DFT results

At the vdW-DF-cx level, Ti2Nb3Mo4 (space group P-3m1) shows a formation energy of -0.10 eV/atom. At the r²SCAN+rVV10 level, the (101) surface of ZrNi2Al5 (space group I4/mmm) (no spin) shows a surface energy of 2.02 J/m2. According to HSE06 hybrid DFT, Ruddlesden-Popper Ba2ZrO4 (space group I4/mmm) has a computed least direct gap of 4.81 eV, a computed band gap with spin-orbit coupling of 4.62 eV, a density of 6.07 g/cm³ and an energy above competing phases of -10 meV/atom. According to r²SCAN, of the electrons alone, at long wavelengths, ZnGa2S4 (space group P-42m) has a birefringence of 0.023 and a refractive index of 2.357. According to r2SCAN meta-GGA, Ca2InN (space group Cmcm) has a shear modulus of 34 GPa and a Young's modulus of 82 GPa. According to r2SCAN meta-GGA, the (100) facet of argyrodite Ag8GeS6 (remark: perhaps lowered by a distortion) has a surface energy of 0.38 J/m2. According to the Boltzmann equation for a metal (r²SCAN, scaled by Ziman's formula, with PBEsol's spin-orbit correction), Zr5CuSb3 (space group P63/mcm) has a phonon-limited resistivity at 77 K by Ziman's formula in r2SCAN, with any correction for spin-orbit coupling of 7.47 μΩ cm. At the r²SCAN+U level, Ca6YMn(BO3)6 (space group P-1) shows a formation energy of -3.10 eV/atom.